Formula & Case & Theory & Remark & Result \\
\hline
H at the coincidence interface of Al(111) with Al2-terminated α-Al2O3(0001) & one solute atom per 0.83 nm², matched at 3:1 surface cells, rotated by 30°, Al2O3 strained by 2.8% and 2.8% & r²SCAN & not checked against measurements; an idealized interface, with no sites tried inside the Al2O3; the interface's composition is only metastable; the fracture surfaces are metastable; may not be fully relaxed; the host has moments that may be an artifact; the conductor would break within itself first & free-surface segregation energy from an interstitial site in bulk Al (negative if bound) (solute on the Al2O3 fracture surface) -1.88 eV \\
gas-phase formation of Rh(NH₂NH)(CO)₄ and H₂ from RhH(CO)₄ and N₂H₄ by protonolysis & - & ωB97X-D3(BJ) & a species has a lower, rearranged form & reaction entropy at 298 K and 1 bar -33.3 J/(mol K); zero-point contribution to the reaction enthalpy -21.0 kJ/mol \\
initially bare α-MoO3(010), after adsorbing 0.8 HF per nm² & 1.29 nm² cell & HSE06//r²SCAN+rVV10 & the slab may be too thin & highest occupied level of the slab's upper half (relative to vacuum) -9.60 eV; lowest unoccupied level of the slab's upper half (relative to vacuum) -6.32 eV \\
gas-phase dissociative electron attachment e⁻ + AsH2(OSiMe3) → AsH(OSiMe3) + H⁻ & - & B2GP-PLYP-D3(BJ)//ωB97X-D3(BJ) & not checked against measurements & thermochemical threshold energy at 0 K 2.32 eV \\
CH3CHOH adsorbed on Ru(0001) precovered with 1.3 PhEt per nm² & 1.59 nm² cell, PhEt: ethylbenzene & optB88-vdW//rev-vdW-DF2 & the same calculation in rev-vdW-DF2 missed its lab check on clean surfaces & formation energy (against CH4(g), H2O(g) and H2(g)) 1.36 eV \\
clean (111) surface of copper & bis(ethylcyclopentadienyl)ruthenium adsorbed on a full inhibitor layer of benzotriazole (bound by benzotriazole → C6H4N3* + ½ H2; 4.7 per nm²), 1.48 nm² cell & r²SCAN+rVV10 & not checked against measurements & molecular adsorption energy (negative if bound) -0.62 eV \\
aqueous [Al(CHO2)(H2O)5]²⁺ & octahedral, singlet, ligand bound by 1 carboxyl O; ligand, in any protonation state: formate & ωB97M-V/SMD//B3LYP-D4 with no outer waters & - & HOMO energy -11.047 eV; LUMO energy (may be a diffuse state) 0.317 eV; continuum solvation energy -1003.8 kJ/mol; dipole moment (about the center of mass) 16.61 D \\
isolated Au adatom on clean m-HfO₂(-111) & unreacted with the surface & r²SCAN+rVV10 & this method missed its lab check & binding energy against the free atom (positive if bound) 1.49 eV \\